Computed values

GGA-PBEsol gives PtZn4Ag4 (space group Cm, No. 8) (remark: doubtful: the cell and its end members may not have kept one structure) an enthalpy of mixing ΔH_mix from the I4/mmm end members PtZn8 and PtAg8 of -53.75 meV/atom.